First-principles data

reaction Mo(CH2CHCH2)Cp(CO)2* → Mo(cyclo[CCHCHCHCH])(CH2CHCH2)(CO)2* + H* on Mo(321) precovered with 10.8 O per nm², slab cell with a surface area of 1.67 nm² by harmonic transition-state theory on r2SCAN+rVV10//rev-vdW-DF2 (remark: the same calculation in rev-vdW-DF2 missed its lab check on clean surfaces' barriers; an adsorbed state may be short-lived; it may split as it lands; the barrier may be far too high, as the path may not begin at the reactant's lowest pose; may be too fast, as any rise to the separated fragments isn't counted) → log10 of the forward rate constant in s⁻¹ at 200 °C 3.5, log10 of the forward rate constant in s⁻¹ at 300 °C 4.6, log10 of the forward rate constant in s⁻¹ at 400 °C 5.5
reaction Ru(CH3)Cp(CO)2* + O* → Ru(cyclo[CCHCHCHCH])(CH3)(CO)2* + OH* on Ru(0001) precovered with 10.1 O per nm², slab cell with a surface area of 1.59 nm² by harmonic transition-state theory on RPBE//rev-vdW-DF2 (remark: may be too fast, as any rise to the separated fragments isn't counted) → base-10 logarithm of the per-site forward rate constant in s⁻¹ at 200 °C and unit coverages 13.0, base-10 logarithm of the per-site forward rate constant in s⁻¹ at 300 °C and unit coverages 13.1, base-10 logarithm of the per-site forward rate constant in s⁻¹ at 400 °C and unit coverages 13.1
reaction Rh(MeCp)(chd)* → Rh(cyclo[C(CH2)CHCHCHCH])(chd)* + H* on Rh(211), chd: 1,3-cyclohexadiene by harmonic transition-state theory on rev-vdW-DF2 (remark: this method missed its lab check on barriers; an adsorbate's ring lies on the surface, and has nearly left its metal) → log10 of the forward rate constant in s⁻¹ at 200 °C 9.0, log10 of the forward rate constant in s⁻¹ at 300 °C 9.7, log10 of the forward rate constant in s⁻¹ at 400 °C 10.1
H-transfer step from adsorbed CCHCHCHCHC to the Ir(100) surface, CCHCHCHCHC* → CCHCHCHCC* + H* by harmonic transition-state theory on r2SCAN+rVV10//rev-vdW-DF2 (remark: the same calculation in rev-vdW-DF2 missed its lab check on barriers) → log10 of the forward rate constant in s⁻¹ at 200 °C 9.6, log10 of the forward rate constant in s⁻¹ at 300 °C 10.2, log10 of the forward rate constant in s⁻¹ at 400 °C 10.6, common logarithm of the rate constant of the back reaction in s⁻¹ per site, at 300 °C and unit coverages 4.9